Simulation summary

r²SCAN run on Zr5Zn2Sb (space group I4/mcm) finished: Sb NQCC (absolute value) = 63.3 MHz, highest NQR transition frequency for Sb = 19.0 MHz
r2SCAN+U run on Tl3CuZn2F9 (space group C2/m) finished: Zn NQCC (absolute value) = 5.23 MHz, highest NQR transition frequency for Zn = 1.57 MHz
r²SCAN run on La8InAl2 (space group Immm) finished: Al NQCC (absolute value) = 4.48 MHz, highest NQR transition frequency for Al = 1.30 MHz
r2SCAN+rVV10 run on BaPdAl (space group P4/nmm) finished: Pd NQCC (absolute value) = 12.2 MHz, highest NQR transition frequency for Pd = 3.66 MHz, Al-site Vzz = -1.14 ×10²¹ V/m², (Vxx − Vyy)/Vzz at the Al site = 0.00, Al NQCC (absolute value) = 4.03 MHz, highest NQR transition frequency for Al = 1.21 MHz
r²SCAN run on SrNiGeSi2 (space group I4mm) finished: Ni NQCC (absolute value) = 5.23 MHz, highest NQR transition frequency for Ni = 2.61 MHz, Ge-site Vzz = -6.23 ×10²¹ V/m², (Vxx − Vyy)/Vzz at the Ge site = 0.00, Ge NQCC (absolute value) = 29.5 MHz, highest NQR transition frequency for Ge = 4.92 MHz
r2SCAN+rVV10 run on CsBiCuCl5 (space group C2/c) finished: Bi NQCC (absolute value) = 177 MHz, highest NQR transition frequency for Bi = 29.4 MHz, Cu-site Vzz = -0.60 ×10²¹ V/m², (Vxx − Vyy)/Vzz at the Cu site = 0.04, Cu NQCC (absolute value) = 3.20 MHz, highest NQR transition frequency for Cu = 1.60 MHz
r²SCAN run on Na2CoAgH6 (space group P-3m1) finished: Co NQCC (absolute value) = 27.8 MHz, highest NQR transition frequency for Co = 5.96 MHz, Ag-site Vzz = -21.1 ×10²¹ V/m², (Vxx − Vyy)/Vzz at the Ag site = 0.00, H-site Vzz = 0.94 ×10²¹ V/m², (Vxx − Vyy)/Vzz at the H site = 0.15
r²SCAN run on LaNi2Si2 (space group I4/mmm) finished: Ni NQCC (absolute value) = 1.28 MHz, highest NQR transition frequency for Ni = 0.641 MHz, Si-site Vzz = 3.29 ×10²¹ V/m², (Vxx − Vyy)/Vzz at the Si site = 0.00